monoclinic Sc₂TaB₂ (C2/c); DFT-PBEsol; polycrystalline transverse sound velocity: 2.988 km s⁻¹; Debye temperature from elastic constants: 394.9 K
hexagonal SiBi₃O₇ (P6₃); HISS; mean density of states in a window of roughly ±0.4 eV centred on EF: 0.318 states/eV per atom
tetragonal germanium diselenide (GeSe₂) (I-42d); DFT-HSE06; calculated max. energy gap near EF: 2.614 eV; calculated E_LUMO − E_HOMO: 2.614 eV [experimental value: GeSe2 (amorphous, glass): optical gap = 2.24 eV (approximate)]
CdI2-type CaI2 (P-3m1), sheet, 4 layers; r2SCAN+D3(BJ); CBM depth below vacuum: 2.78 eV
monoclinic BaBiSb (C2/c); DFT-r2SCAN; cell volume per atom: 34.9 Å³/atom
tetragonal La₂Ir₄GaSi₃ (P-4m2), V_Ir× defect (site 2 of 3), 30-atom cell, μi = μi(pure element); DFT-r2SCAN; E_form: 2.53 eV
monoclinic NbOBrI₂ (C2); rVV10; calculated max. energy gap near EF: 0.998 eV; calculated E_LUMO − E_HOMO: 0.998 eV
hexagonal cadmium(II) bromide (CdBr₂) (P6₃mc), ultrathin sheet, 1L; vdW-DF-cx; CBM depth below vacuum: 4.07 eV
monoclinic Y₃Au₄Ga₂ (C2/m), (010) face, slab thickness = 9.0 Å; DFT (LDA) (remark: doubtful: it includes the strain energy of another functional's geometry); surface energy: 1.62 J m⁻²
rhombohedral Y₂Ir₃Ga (R-3m); r2SCAN-L; mean density of states in a window of roughly ±0.4 eV centred on EF: 0.620 states/eV per atom
trigonal GeSeTe (P3m1), ultrathin sheet, 1L; DFT (LDA); enthalpy of formation: 0.02 eV atom⁻¹
triclinic CuPbAsO₄ (P-1), Oᵢ× defect, 28-atom simulation cell; DFT-r2SCAN; cell spin magnetic moment: 2 Bohr magnetons; max. atomic spin moment ms: 0.603 Bohr magnetons